Calculated properties

Ta-Mo compound Ta₄Mo (#166) by OFR2 => calculated band gap 0.00 eV
YCoIn2 (Cmcm) by DFT (PBEsol) => density of states within about 0.2 eV of the Fermi level 0.775 states/eV per atom